At the DFT (r2SCAN) level, SrCuF4 in I4/mcm shows a max. atomic spin moment ms of 0.774 Bohr magnetons.
At the rev-vdW-DF2 level, a (110) slab of ordered SrMg0.5Zn0.5 in P4/mmm (5.5 Å film) (remark: doubtful) shows an electronic DOS in a window of about ±0.2 eV centered on the Fermi energy of 0.850 states/eV per atom.